Calculated properties

1. tetragonal VPd5Au2 (I4/mmm, #139): DFT-r2SCAN elastic tensor component C11 230 GPa, elastic tensor component C12 146 GPa, elastic tensor component C13 154 GPa, elastic tensor component C33 217 GPa, elastic tensor component C44 76.1 GPa, elastic tensor component C66 77.9 GPa
2. La4InGa (C2/m): DFT-r2SCAN elastic tensor component C46 -0.1 GPa
3. NaYCoWO6 (P21): r2SCAN+U elastic tensor component C44 70.5 GPa, elastic tensor component C55 66.3 GPa, elastic tensor component C66 65.8 GPa, elastic tensor component C15 5.0 GPa, elastic tensor component C25 -2.2 GPa, elastic tensor component C35 10.6 GPa
4. orthorhombic ordered K2ZnSn0.5Ge0.5 (Amm2, #38): DFT-r2SCAN elastic tensor component C11 27.2 GPa, elastic tensor component C12 5.4 GPa, elastic tensor component C13 17.9 GPa, elastic tensor component C22 36.0 GPa, elastic tensor component C23 6.5 GPa, elastic tensor component C33 32.2 GPa
5. orthorhombic YbCoGe2 (Cmcm, #63): DFT-r2SCAN elastic tensor component C11 144 GPa, elastic tensor component C12 66.9 GPa, elastic tensor component C13 57.2 GPa, elastic tensor component C22 171 GPa, elastic tensor component C23 100 GPa, elastic tensor component C33 153 GPa
6. orthorhombic Fe2ZrO5 (Cmcm, #63): r2SCAN+U elastic tensor component C44 82.7 GPa, elastic tensor component C55 82.8 GPa, elastic tensor component C66 36.1 GPa
7. rhombohedral Sc3ZrAu4 (R-3m, #166): DFT-r2SCAN elastic tensor component C11 169 GPa, elastic tensor component C12 89.8 GPa, elastic tensor component C13 98.2 GPa, elastic tensor component C33 172 GPa, elastic tensor component C44 29.8 GPa, elastic tensor component C14 -12.0 GPa
8. monoclinic Np(SeO3)2 (neptunium(IV) selenite) (P2_1/c, #14): DFT-r2SCAN elastic tensor component C44 34.8 GPa, elastic tensor component C55 21.4 GPa, elastic tensor component C66 32.0 GPa, elastic tensor component C15 9.3 GPa, elastic tensor component C25 10.2 GPa, elastic tensor component C35 5.7 GPa
9. orthorhombic YCu6Al6 (Immm, #71): DFT-r2SCAN elastic tensor component C44 70.9 GPa, elastic tensor component C55 85.6 GPa, elastic tensor component C66 80.8 GPa
10. monoclinic Cs2SnTe2Se (C2/m, #12): r2SCAN+rVV10 elastic tensor component C46 -0.2 GPa
11. monoclinic Sr3Pd2Ga4 (C2/m, #12): DFT-r2SCAN elastic tensor component C46 3.8 GPa
12. hexagonal Ti3RhC2 (P6_3/mmc, #194): DFT-r2SCAN elastic tensor component C11 403 GPa, elastic tensor component C12 115 GPa, elastic tensor component C13 139 GPa, elastic tensor component C33 395 GPa, elastic tensor component C44 55.7 GPa
13. orthorhombic Zn2SnO4 (zinc orthostannate) (Cmmm, #65): DFT-r2SCAN elastic tensor component C11 234 GPa, elastic tensor component C12 108 GPa, elastic tensor component C13 67.9 GPa, elastic tensor component C22 298 GPa, elastic tensor component C23 178 GPa, elastic tensor component C33 336 GPa
14. monoclinic Cu3GaAl2Se6 (C2, #5): DFT-r2SCAN elastic tensor component C44 43.6 GPa, elastic tensor component C55 20.4 GPa, elastic tensor component C66 43.6 GPa, elastic tensor component C15 -0.1 GPa, elastic tensor component C25 0.0 GPa, elastic tensor component C35 0.1 GPa
15. tetragonal SrCo4Si6 (I-42m, #121): DFT-r2SCAN elastic tensor component C11 297 GPa, elastic tensor component C12 61.7 GPa, elastic tensor component C13 77.4 GPa, elastic tensor component C33 333 GPa, elastic tensor component C44 106 GPa, elastic tensor component C66 14.8 GPa
16. monoclinic ScHfCoSi2 (C2/m, #12): DFT-r2SCAN elastic tensor component C44 107 GPa, elastic tensor component C55 98.1 GPa, elastic tensor component C66 107 GPa, elastic tensor component C15 2.0 GPa, elastic tensor component C25 7.2 GPa, elastic tensor component C35 10.2 GPa
17. monoclinic La2Fe2B2C (C2/m, #12): DFT-r2SCAN elastic tensor component C44 18.7 GPa, elastic tensor component C55 45.7 GPa, elastic tensor component C66 59.2 GPa, elastic tensor component C15 -9.2 GPa, elastic tensor component C25 5.7 GPa, elastic tensor component C35 -13.2 GPa
18. hexagonal SrHfZn4 (P6/mmm, #191): DFT-r2SCAN elastic tensor component C11 165 GPa, elastic tensor component C12 43.4 GPa, elastic tensor component C13 23.9 GPa, elastic tensor component C33 112 GPa, elastic tensor component C44 28.4 GPa
19. La2Co2In (Cmmm): DFT-r2SCAN elastic tensor component C11 96.1 GPa, elastic tensor component C12 37.3 GPa, elastic tensor component C13 51.0 GPa, elastic tensor component C22 70.9 GPa, elastic tensor component C23 46.3 GPa, elastic tensor component C33 96.8 GPa
20. trigonal TbH3 (terbium trihydride) (P-3c1, #165): DFT-r2SCAN elastic tensor component C11 194 GPa, elastic tensor component C12 55.2 GPa, elastic tensor component C13 19.2 GPa, elastic tensor component C33 178 GPa, elastic tensor component C44 39.4 GPa, elastic tensor component C14 -1.4 GPa
21. tetragonal RuCu3Al4 (P4/mmm, #123): DFT-r2SCAN elastic tensor component C11 275 GPa, elastic tensor component C12 51.9 GPa, elastic tensor component C13 139 GPa, elastic tensor component C33 193 GPa, elastic tensor component C44 116 GPa, elastic tensor component C66 25.3 GPa
22. triclinic C12H24Cl2CuMn2N4O8 (P-1, #2): r2SCAN+rVV10 elastic tensor component C44 9.4 GPa, elastic tensor component C55 13.5 GPa, elastic tensor component C66 11.5 GPa, elastic tensor component C14 -1.7 GPa, elastic tensor component C15 -1.6 GPa, elastic tensor component C16 -0.7 GPa
23. orthorhombic Sc2GeSe (Pmmn, #59): DFT-r2SCAN elastic tensor component C11 134 GPa, elastic tensor component C12 32.3 GPa, elastic tensor component C13 63.2 GPa, elastic tensor component C22 192 GPa, elastic tensor component C23 29.3 GPa, elastic tensor component C33 144 GPa
24. monoclinic Ba3Ga2Si4 (C2/m, #12): DFT-r2SCAN elastic tensor component C46 -2.4 GPa
25. TiVB3 (Cmcm): DFT-r2SCAN elastic tensor component C11 494 GPa, elastic tensor component C12 119 GPa, elastic tensor component C13 124 GPa, elastic tensor component C22 683 GPa, elastic tensor component C23 66.1 GPa, elastic tensor component C33 668 GPa
26. monoclinic Ni2Cu2Ga (C2/m, #12): DFT-r2SCAN elastic tensor component C11 261 GPa, elastic tensor component C12 168 GPa, elastic tensor component C13 118 GPa, elastic tensor component C22 230 GPa, elastic tensor component C23 148 GPa, elastic tensor component C33 269 GPa
27. rhombohedral RhTe6Br3 (R-3c, #167): r2SCAN+rVV10 elastic tensor component C11 37.4 GPa, elastic tensor component C12 12.2 GPa, elastic tensor component C13 14.0 GPa, elastic tensor component C33 61.2 GPa, elastic tensor component C44 8.3 GPa, elastic tensor component C14 6.6 GPa
28. orthorhombic C6H4Cl2N2NiS (Pmma, #51): r2SCAN+rVV10 elastic tensor component C44 0.0 GPa, elastic tensor component C55 14.8 GPa, elastic tensor component C66 0.4 GPa
29. triclinic NbSe2Cl2 (P-1, #2): r2SCAN+rVV10 elastic tensor component C44 6.1 GPa, elastic tensor component C55 9.6 GPa, elastic tensor component C66 47.0 GPa, elastic tensor component C14 -0.5 GPa, elastic tensor component C15 -2.0 GPa, elastic tensor component C16 0.7 GPa
30. Er3CoSi3 (C2/m): DFT-r2SCAN elastic tensor component C44 80.0 GPa, elastic tensor component C55 61.4 GPa, elastic tensor component C66 81.3 GPa, elastic tensor component C15 -7.4 GPa, elastic tensor component C25 1.4 GPa, elastic tensor component C35 3.0 GPa
31. triclinic C5H4LiNO3S (P-1, #2): r2SCAN+rVV10 elastic tensor component C24 0.0 GPa, elastic tensor component C25 0.0 GPa, elastic tensor component C26 -0.9 GPa, elastic tensor component C34 1.1 GPa, elastic tensor component C35 -0.8 GPa, elastic tensor component C36 1.7 GPa
32. tetragonal Ba2ZrTe2S2 (I4/mmm, #139): r2SCAN+rVV10 elastic tensor component C11 115 GPa, elastic tensor component C12 38.3 GPa, elastic tensor component C13 19.0 GPa, elastic tensor component C33 85.3 GPa, elastic tensor component C44 15.7 GPa, elastic tensor component C66 37.8 GPa